r²SCAN+rVV10 predicts that Hg<sub>2</sub>GeF<sub>6</sub> (space group #2) has a K<sub>0</sub> of 32 GPa.